Computed values

a-InGaZnO4 (low density, 4.75 g/cc), Ga atom (bonded to 4 O; 3.94 Å from the defect) at an O vacancy holding two H (charge 0; as two H on metals; the missing O was bonded to 1 Ga and 2 Zn; nearest metals Ga at 1.8 Å, Zn at 2.0 Å, Zn at 2.8 Å, In at 2.9 Å and Ga at 3.7 Å) | DFT-r2SCAN (remark: such values missed their lab check; a learned potential made the glass) | C_Q(⁷¹Ga) 29.7 MHz | EFG asymmetry parameter η 0.41